DFT results

With DD-PBE0 on HSE06 geometries, we obtain for interstitial H in h-BN (space group P63/mmc) (at the measured lattice, charge 0, spin 1/2, about C3v symmetry, nucleus: H with 1 B at 1.37 Å, part of the defect and with the most spin) (remark: this charge is never the stable one) a ¹H isotropic hyperfine coupling constant of 973 MHz, a ¹H anisotropic hyperfine constant b (A∥ = a + 2b) of 7.46 MHz and a local spin population from Voronoi analysis of 0.440 electrons. With rev-vdW-DF2 on r2SCAN+rVV10 geometries, we obtain for the reaction Si-N + H2O → Si-OH + H-N of one molecule with one Si-N bond in amorphous SiOCN with 11 at.% H (Si40O40N18C10H14 model) (one site picked for a low product, d(Si–N) = 1.75 Å, CN(attacked Si) = 2 O + 2 N, CN(leaving N) = 3 Si, ∠Si–N–Si = 125° and 126° to this bond) (remark: not checked against measurements; the glass is a bond-switching model) an encounter complex energy relative to the infinitely separated molecule and glass of -0.66 eV. Calculations on substitutional tin on the aluminum site (SnAl) in AlN (aluminium nitride) (total magnetic moment 1 μB for q = 0 and 0 μB for q = -1) with DD-r2SCAN (remark: one charge is never the lowest (negative U); such values missed their lab check) yield a structural relaxation energy of the q = 0 state from the atomic positions of the q = -1 state of 1.34 eV and a structural relaxation energy of the q = -1 state from the atomic positions of the q = 0 state of 1.47 eV. Calculations on a missing O atom at the (010) 180° domain wall of ferroelectric orthorhombic HfO2 (space group Pca2₁) (with the tetragonal pattern kept and the polar layers in register, at -1% biaxial strain across the polar axis, charge +2, defect at (0.25, 0.25, 0.25) of the non-polar parent's cell, 4-fold O site, one defect per 53 Å² of wall) with PBEsol on r2SCAN+rVV10 geometries (remark: not checked against measurements; the wall slides freely from some places; the wall is held partway through a step, so it depends on the defects' spacing; uncorrected for its images' field, which can attract the wall) yield a defect–domain-wall binding energy (positive = attractive) of 0.850 eV. Calculations on a surface O atom (bonded to Si, and to Zr of the adsorbate; 0.5 Å below the adsorbate-free surface's top heavy atom) beside reacted ZrCl4 (split into Cl3Zr (on O) and Cl (on Si)) on amorphous SiO2 with 4.1 Si-CH3 groups/nm² (θ = 0.69 nm⁻²) with r2SCAN ΔSCF on r2SCAN+rVV10 geometries (remark: its lab check passed, but had no case like this; one small patch, and a learned potential made the glass; other products may be lower) yield an O 1s binding energy (referenced to the vacuum level of the adsorbate-free surface, calibrated to one measured line) of 536.64 eV, an O 1s CLS relative to the substrate component of -0.70 eV, an initial-state O 1s chemical shift referenced to the substrate signal of 0.05 eV and a screening component of the substrate-referenced oxygen 1s binding-energy shift of -0.75 eV. With r2SCAN+rVV10, we obtain for a wurtzite AlN(0001) thin-film capacitor with its top and bottom Pd(110) electrodes shorted together (sharp-interface monodomain model, 8 cation planes numbered from tail to head of P, Pd (fcc, Fm-3m) strained to the film's in-plane cell) (remark: not checked against measurements) a Fermi-level density of states of cation layer 7 of 0.0091 per eV per cation and a Fermi-level density of states of cation layer 8 of 0.013 per eV per cation. Calculations on the protonolysis reaction MoO2Cl2(g) + HI(g) → MoO2ClI(g) + HCl(g) with r2SCAN-D4//ωB97X-D3(BJ) (remark: the same calculation in ωB97M-V missed its lab check on activation energies) yield a H(TS) − H(separated reactants) at 298 K on the singlet (S = 0) surface of 45.5 kJ mol⁻¹. With LAK on r2SCAN geometries, we obtain for an O atom (neighbours In at 2.11 Å (which has 6 O), In at 2.15 Å (5 O), In at 2.19 Å (6 O), Zn at 2.20 Å (5 O); 3.28 Å from the defect) at an O vacancy (charge +1; the missing O was bonded to 2 In and 2 Ga; nearest metals In at 2.1 Å, Ga at 2.3 Å, In at 2.3 Å, Ga at 2.4 Å and In at 3.0 Å) in amorphous In-Ga-Zn oxide (In:Ga:Zn = 3:2:1) (remark: not checked against measurements; a learned potential made the glass; it may ionize in a larger cell; this form is never the stable one in HSE06) a one-third of the trace of the ¹⁷O hyperfine tensor of -69.3 MHz, a principal ¹⁷O hyperfine coupling constant of smallest magnitude of -62.3 MHz, an intermediate-magnitude principal value of the ¹⁷O hyperfine tensor of -62.6 MHz and a principal ¹⁷O hyperfine coupling constant of largest magnitude of -83.0 MHz. With ωB97M-V without VV10//ωB97X-D3(BJ), we obtain for gaseous PdS (name: palladium monosulfide) (remark: not checked against measurements) an isotropic static electronic polarizability of 8.30 Å³. With PBEsol on HSE06 geometries, we obtain for interstitial P in zinc-blende InP (space group F-43m) (charge 0, spin 1/2, about Cs symmetry, nucleus: P with 1 P at 2.13 Å and 3 In at 2.52 to 2.62 Å, 2.13 Å from the atom with the most spin) a local spin population from Voronoi analysis of 0.189 electrons. With B2GP-PLYP-D3(BJ)//ωB97X-D3(BJ), we obtain for the gas-phase dissociative electron attachment e⁻ + AlCl2(NH2) → AlCl(NH2)⁻ + Cl (remark: not checked against measurements) a thermochemical onset at 0 K of 3.42 eV. With r2SCAN-D4/SMD//B3LYP-D4, we obtain for the Si(NHSiH3)(OH)2-NHSiH3 + H2O reaction in aqueous solution (Si–N cleavage, silicon nitride cluster model) (3 additional explicit water molecules, pure water, associative mechanism) (remark: this method missed its lab check; ωB97M-V's Si-N barriers are far below those from measured etch rates) a Gibbs free energy barrier at 25 °C (largest rise from the reactants or any preceding minimum) of 77.2 kJ mol⁻¹ and a log10 of the Eyring rate constant per bond (s⁻¹) in pure water at 25 °C of -0.7. With r2SCAN-D4//ωB97X-D3(BJ), we obtain for the vapor-phase conversion of SiH3N(CH3)2 and Al(CH3)2Cl into SiH2ClN(CH3)2 and AlH(CH3)2 by exchange of ligands (remark: not checked against measurements; the saddle lies below the separated products) a H(TS) − H(separated reactants) at 298 K on the singlet (S = 0) surface of 32.2 kJ mol⁻¹. With r2SCAN+rVV10, we obtain for near-interface trivalent silicon (two N back bonds, one O back bond), Si4O5N2 on Si(001) (1.9 Å into the amorphous Si4O5N2 from interface 1, total charge 0, reaction: Si-H + NH3 → Si-NH2 + H2) (remark: one path at one site in one model; an end point may not be fully relaxed; the path dips below its start; not checked against measurements) an IS energy vs. isolated neutral passivated site + NH3(g) of -0.50 eV. Calculations on In2O3 (Ia-3) doped with niobium to 9.5×10²⁰ cm⁻³ (3.12% of the indium sites) (periodic neutral impurity centers of point group 2, first coordination shell of 6 O, pristine r2SCAN lattice vectors, non-SOC calculation) with TASK on r2SCAN geometries (remark: not checked against measurements; another form is close in energy, and other methods may prefer it; its carriers are neither clearly free nor bound) yield a mean energy of the lowest Nb d level in the conduction band (above the valence band edge) of 4.21 eV, a bottom of the lowest Nb d level in the conduction band (above the valence band edge) of 4.12 eV, a top of the lowest Nb d level in the conduction band (above the valence band edge) of 4.25 eV, a filling of the lowest Nb d level in the conduction band of 6 % and a share on Nb of the lowest Nb d level in the conduction band of 66 %. With HSE06 on r2SCAN+rVV10 geometries, we obtain for polar orthorhombic (Pca21) Hf0.5Zr0.5O2 with V on 12.5% of the cation sites and N on 6.25% of the anion sites (stress-free, one quasi-random Hf14Zr14V4O60N4 cell, lowest unconstrained path found for polarization reversal in 32 formula units) (remark: not checked against measurements) an energy barrier for polarization reversal of 49.7 meV per formula unit.